Calculated properties

La$_6$In$_2$Sb, (10$\bar{1}$0)-cut slab, ~8 Å thick, indexed on the ordered crystal's axes, outermost In replaced by Zn by vdW-DF3-opt2 → work function 3.15 eV
LaH$_2$Cl (#166), ultrathin sheet, 3-layer-thick film by PET-OMat-S+D3(BJ) (machine-learned potential) → cleavage energy 0.29 J/m²
Sr$_2$Ag$_2$NiO$_2$Se$_2$ (#139) by PBEsol → lowest optical phonon at the zone centre (negative if imaginary) 45.47 cm⁻¹
B$_3$N$_2$As (100) surface (#119), 7.1 Å thick film by LAK (remark: doubtful: it includes the strain energy of another functional's geometry) → surface energy 0.46 J/m²
LaTlSSe (R3m) by SevenNet-0 (machine-learned potential) → lowest optical phonon at the zone centre (negative if imaginary) 34.53 cm⁻¹
BaMgCu$_2$ (#166), Pb substituting for Mg, 1 out of 8 by optB88-vdW (remark: doubtful: it includes the strain energy of another functional's geometry) → substitution energy 0.23 eV
RbAgO$_2$ (100) surface (#63), 9.3 Å thick film by HISS → electron affinity 2.29 eV
Mn3Al10 (P63/mmc), Co substituting for Al (12-fold site), 1 in 20 by PET-OMat-S (machine-learned potential) → substitution energy 0.07 eV
U$_2$FeS$_5$ (#15), As substituting for S (3-fold site), 1 out of 20 by BEEF-vdW (remark: doubtful: it includes the strain energy of another functional's geometry) → substitution energy 1.77 eV
Mn$_3$Fe$_4$Co$_2$Ni (110) surface (#47), 8.0 Å thick film by HSE06 → density of states within about 0.2 eV of the Fermi level 0.307 states/eV per atom, spin polarisation near the Fermi level -28.53 %, largest spin moment on one atom 3.916 μB
Tl$_6$SI$_4$ (#128) by CAM-B3LYP → calculated widest gap near the Fermi level 4.741 eV, calculated gap between filled and empty levels 4.741 eV; vs experiment: band gap = 2.1 eV
Bi$_2$S$_2$Se, I substituting for Se in a sheet, 1 out of 7 by MACE-MPA-0 (machine-learned potential) → substitution energy 0.09 eV
TiVRhGa (110) surface (#216), 6.5 Å thick film by r2SCAN+D3(BJ)-ATM → work function 4.43 eV
Ba$_3$NiRu$_2$Ir$_3$Sb$_2$As$_4$ (#1) by r2SCAN+rVV10 (remark: doubtful: it includes the strain energy of another functional's geometry) → formation energy -0.68 eV per atom
TaNbMnB4 (Imm2), (010) surface, 4.8 Å film by MACE-MPA-0 (machine-learned potential) → surface energy 2.97 J/m²
Ba$_2$RuO$_2$Se$_2$ (#12) by HSE06 (remark: doubtful: it includes the strain energy of another functional's geometry) → formation energy -1.82 eV per atom
ordered Cd$_{0.4}$Hg$_{0.2}$Zn$_{0.4}$S (#8), neutral vacant Zn site (site 2 of 2), 30 atoms per supercell by HSE06 (remark: doubtful: the moment doesn't fit the electron count, so bands are partly filled on this k-mesh) → calculated widest gap near the Fermi level 1.952 eV, calculated gap between filled and empty levels 0.000 eV, net spin moment of the cell 0.500 μB, largest spin moment on one atom 0.152 μB
Rb$_2$LiCdF$_6$ (#225) by mBEEF (remark: doubtful: the average over energy may be far from the value at the Fermi level itself, and can even change the other way) → density of states within about 0.4 eV of the Fermi level 0.560 states/eV per atom
ordered Cd$_{0.2}$Zn$_{0.8}$Se$_{0.8}$Te$_{0.2}$ (010) surface (#44), 4.1 Å thick film by PBEsol → ionization energy 5.01 eV
Y2Sc3In3N8 (C2/m), P substituting for N (site 3 of 5), 1 in 16 by HSE06 → calculated widest gap near the Fermi level 1.776 eV, calculated gap between filled and empty levels 1.776 eV
Sc3InGaN5 (Imm2), (010) surface, 4.5 Å film by HISS → electron affinity 2.05 eV
RhAuCuZn (F-43m) by LDA → density of states within about 0.2 eV of the Fermi level 0.217 states/eV per atom, mean Fermi velocity 8.081 10⁵ m/s
Cu$_2$PS$_4$ (#121), As substituting for P, 1 out of 8 by LDA (remark: doubtful: it includes the strain energy of another functional's geometry) → substitution energy 0.97 eV
YbNi$_2$Sn (#221) by AM05 → density of states within about 0.4 eV of the Fermi level 0.631 states/eV per atom